Calculated properties

* Mg3TiZn8 [P3m1]: r2SCAN meta-GGA volume per atom 15.7 Å^3/atom